α-cristobalite SiO2(101) with 4.9 single silanols per nm², etch step (*O)3SiH + H2O(g) → (*O)2SiH(OH) + *OH (H2O breaking the Si-O back bond), 1.63 nm² cell; RPBE//r2SCAN+rVV10 (remark: not checked against measurements); adsorption energy of the unreacted molecule (negative = exothermic): -0.36 eV; energy change from the separated reactants to the product: 1.03 eV; reaction energy from the separated reactants to the product, at the best site found: 0.30 eV
silicon (100)-(2×1) with a single chlorine on each dimer atom, etch step (*O)2(*SiCl)SiCl + HCl(g) → (*O)2SiCl2 + *SiHCl (HCl breaking the Si-Si dimer bond; O inserted in two of its back bonds), 1.18 nm² supercell; rev-vdW-DF2//r2SCAN+rVV10 (remark: not checked against measurements); adsorption energy of the unreacted molecule (negative = exothermic): -0.13 eV; energy change from the separated reactants to the product: -0.64 eV